At the PET-OMat-S (machine-learned potential) level, monoclinic ordered Ta0.5Nb0.5Sb (space group Cm, No. 8) shows a Voigt–Reuss–Hill shear modulus of 61.33 GPa, a Hill-averaged Young's modulus of 159.1 GPa, a ν_H of 0.297, a longitudinal wave velocity of the polycrystalline aggregate of 4.617 km s⁻¹, a shear sound speed (polycrystalline) of 2.481 km s⁻¹ and a θ_D^el of 296.3 K.
At the rev-vdW-DF2 level, β-Pb3P2O8 (space group R-3m, No. 166) (+1% equibiaxial strain in (11-20)) shows an average electron effective mass of 0.55 mₑ.
At the RPBE level, trigonal VMoCl6 (space group P-31m, No. 162) shows a mean density of states in a window of roughly ±0.2 eV centred on E_F of 0.588 states/eV per atom, a spin polarization ratio near the Fermi energy of 76.62 % and a maximum site-projected spin moment of 1.672 μB.
At the MACE-MPA-0+D3(BJ) (machine-learned potential) level, InAl3O6 (space group R3) (remark: without LO-TO splitting) shows a top zone-centre optical mode of 713 cm^-1.
According to r2SCAN meta-GGA, orthorhombic Ga6SbBi5 (space group Pmm2, No. 25) has a volume per atom of 31.5 Å³/atom.
At the r2SCAN meta-GGA level, orthorhombic InSbTeSe (space group Ima2, No. 46) shows a mean density of states in a window of roughly ±0.2 eV centred on E_F of 0.314 states/eV per atom.
According to DFT-LDA, hexagonal Zr6MnTe2 (space group P-62m, No. 189) (remark: doubtful) has a maximum site-projected spin moment of 0.461 μB.
According to GGA-PBEsol, anatase-type ZrO2 (+1% equibiaxial strain in (001)) has a calculated E_gap of 3.77 eV. Experimentally, unstrained ZrO2 (phase not stated) has a band gap of 5.8 eV.
At the GGA-PBEsol level, fluorite-type LaH2 (+0.75% strain applied along the [001] axis) shows a volumetric mass density of 5.333 g/cm^3, an avg. NN distance r_NN of 2.424 Å, a shortest H nearest-neighbour distance of 2.424 Å, a longest H bond length in the first coordination shell of 2.424 Å and an average lateral strain of -0.269 %. As measured, unstrained LaH2 (fcc, Fm-3m) has a density of 5.14 g/cm³.
According to GLLB-SC, Be2C (space group Fm-3m) has a calculated E_gap of 2.00 eV.
According to DFT-LDA, rhombohedral AlBAs2 (space group R3m, No. 160) (+3% [0001] uniaxial strain, lateral dimensions fixed) has an avg. NN distance r_NN of 2.191 Å, a shortest As nearest-neighbour distance of 2.094 Å and a longest As bond length in the first coordination shell of 2.522 Å.
According to r2SCAN meta-GGA, AlB2-type HfB2 (space group P6/mmm, No. 191) has a wavenumber of the lowest-lying optical phonon at the Brillouin zone centre (negative if imaginary) of 447.5 cm^-1.
According to GGA-PBE, SrFCl (space group P4/nmm) (on the lattice of SrFBr) (remark: without LO-TO splitting) has a top zone-centre optical mode of 281 cm^-1.
At the GGA-PBE level, PbNbAsO6 (space group P312) shows a volume per atom of 14.2 Å³/atom.
At the r2SCAN meta-GGA level, rhombohedral Th2Sn3Bi3 (space group R-3m, No. 166) (-3% strain applied along the [0001] axis) shows a volume per atom of 28.3 Å³/atom.
According to SevenNet-l3i5+D3(BJ) (machine-learned potential), orthorhombic CdZnSeTe (space group Pmm2, No. 25) has a volume per atom of 28.3 Å³/atom.
According to GGA-PBEsol, MoSiC2 (space group R3m) has a mean density of states in a window of roughly ±0.2 eV centred on E_F of 0.400 states/eV per atom and an average Fermi velocity of 3.074 10⁵ m/s.
According to PBE+D3(BJ), InBNP (space group R3m) has a volumetric mass density of 5.135 g/cm^3, an avg. NN distance r_NN of 1.812 Å, an a of 3.362 Å, a c of 16.91 Å and a mean distance between the indium site and the 3 closest atoms of 2.145 Å.
At the GGA-PBEsol level, monoclinic PtPdGeSi (space group Pm, No. 6) (-1% strain applied along the [100] axis) shows a volume per atom of 15.3 Å³/atom.
At the HSEsol level, a sheet of In2TeSe (+1.5% biaxial strain in its plane) (remark: doubtful: the step to a band edge, which was taken from another method's bands, may not hold here) shows a calculated E_gap of 1.68 eV.
According to GGA-PBE, orthorhombic Ba4MgZnAs4 (space group I222, No. 23) ((001) biaxial strain, ε_∥ = -2.25%, ε_⊥ = 0) (remark: doubtful) has a hole conductivity effective mass (directional harmonic mean) of 0.477 mₑ.
At the r2SCAN meta-GGA level, monoclinic RbCrTi3O8 (space group Cm, No. 8) shows a maximum site-projected spin moment of 2.850 μB.
According to GGA-PBE, γ-TiCu (space group P4/nmm) (at 2 GPa) has an a of 3.107 Å, a c of 5.899 Å, a volumetric mass density of 6.497 g/cm^3, an avg. NN distance r_NN of 2.593 Å, a shortest Cu nearest-neighbour distance of 2.555 Å and a longest Cu bond length in the first coordination shell of 3.147 Å. Measurements on TiCu (amorphous) at ambient pressure find a density of 6.25 g/cm³. Measurements on TiCu (γ, B11, P4/nmm) at ambient pressure find a = 3.12, c = 5.9 Å.
At the PET-OMAD-S (machine-learned potential) level, Ca2ZnO2Cl2 (space group I4/mmm) shows a wavenumber of the lowest-lying optical phonon at the Brillouin zone centre (negative if imaginary) of 98.10 cm^-1.
According to DFT-LDA, rhombohedral As8Te9 (space group R-3m, No. 166) has a calculated E_gap of 0.00 eV.
At the PBE0@PBE level, bayerite H3AlO3 (space group P2_1/c, No. 14) (-3% equibiaxial strain in (100)) shows a calculated E_gap of 8.51 eV.
According to PET-OMAD-S (machine-learned potential), trigonal ordered In0.5Al0.5N (space group P3m1, No. 156) has a wavenumber of the lowest-lying optical phonon at the Brillouin zone centre (negative if imaginary) of 136.7 cm^-1.
At the DFT-LDA level, orthorhombic Ti2VMoSi8 (space group C222, No. 21) shows a calculated E_gap of 0.00 eV.
According to DFT-LDA, trigonal Mg2PbZn3Te6 (space group P3m1, No. 156) has a calculated E_gap of 0.93 eV.
According to PBE+D3(BJ), Nb2SSe3 (space group P-6m2) has a volume per atom of 20.6 Å³/atom.
At the DFT-LDA level, trigonal Hg4S2SeTe (space group P3m1, No. 156) (remark: without LO-TO splitting) shows a top zone-centre optical mode of 265 cm^-1.
According to HSE06 hybrid DFT, cubic TlCaCl3 (space group Pm-3m, No. 221) has a calculated E_gap of 5.05 eV.